## a free-standing (111) film of 3 cation layers cut from cubic (Fm-3m) ZrO2, bare, held to its symmetry
r²SCAN on r²SCAN+rVV10 geometries results
remark: not checked against measurements
E_rel of the parent crystal (reference: bulk monoclinic P21/c): 167.6 meV per cation

## isolated slab with 8 metal-atom layers built from bulk ferroelectric Pca21 HfO₂ in the (101) orientation, P ∥ c, 1 × (O → NH) per face, 36 Å² cell
r²SCAN on r²SCAN+rVV10 geometries results
remark: not checked against measurements
E_rel of the parent crystal (reference: bulk monoclinic P21/c): 61.7 meV per cation